First-principles data

| formula | symmetry | method | remark | formation enthalpy [eV atom⁻¹] |
|---|---|---|---|---|
| sodium silver gold carbide (Na$_3$Ag$_2$AuC$_6$) | C2/m, monoclinic | r2SCAN+rVV10 | - | 0.3 |
| intermetallic ScZrRuCo | P4mm, tetragonal | HSE06 | doubtful: it includes the strain energy of another functional's geometry | -0.7 |
| HfTaN2 | P-3m1 | OFR2 | doubtful: it includes the strain energy of another functional's geometry | -1.3 |
| NbIr4Al5 | P4/mmm | r2SCAN+SOC | doubtful: it includes the strain energy of another functional's geometry | -0.9 |
| calcium magnesium sulfide (Ca$_4$MgS$_5$) | Immm, orthorhombic | mBEEF | - | -2.2 |
| MgSe$_4$Te$_2$Zn$_5$ | P31m, trigonal | TM | doubtful: it includes the strain energy of another functional's geometry | -0.6 |
| Ge$_2$PdPtSi$_2$V$_6$ | Pm, monoclinic | HSE06 | doubtful: it includes the strain energy of another functional's geometry | -0.5 |
| Hf3Ti2S5Se5 | Cm | r²SCAN | doubtful: it includes the strain energy of another functional's geometry | -1.6 |
| As$_4$Ir$_4$SeTe$_3$ | R3, rhombohedral | MACE-MPA-0 (machine-learned potential) | - | -0.4 |
| MgSe$_2$Te$_2$Zn$_3$ | Cm, monoclinic | HSE06 | doubtful: it includes the strain energy of another functional's geometry | -0.8 |
| Mg$_5$Pb$_3$S$_4$Se$_2$Te$_2$ | I4mm, tetragonal | PBEsol | - | -0.8 |
| Ag$_2$CuNTe$_4$ | P$\bar{4}$2$_1$m, tetragonal | PET-MAD-S 1.6 (machine-learned potential) | - | 0.3 |
| intermetallic Fe$_7$Co | P$\bar{6}$m2, hexagonal | PBEsol | - | 0.0 |
| intermetallic TaAg$_5$Pt$_3$ | Imm2, orthorhombic | TM | - | -0.1 |
| intermetallic NiAu$_2$In | I4/mmm, tetragonal | HSE06 | doubtful: it includes the strain energy of another functional's geometry | -0.1 |
| AsPd$_2$Te | P$\bar{6}$m2, hexagonal | PET-MAD-S 1.6 (machine-learned potential) | doubtful: it relaxed to a cell whose proportions differ from the given one's by over 8% | -0.3 |